Simulation summary

[RPBE//rev-vdW-DF2] HCOOH(ad) → CHOH(ad) + O(ad) on Cp/Ru(0001) (Cp precoverage 1.9 × 10¹⁴ cm⁻²), A = 1.59 nm² (remark: an adsorbed state may be short-lived): reverse barrier referenced to the products adsorbed separately = 1.11 eV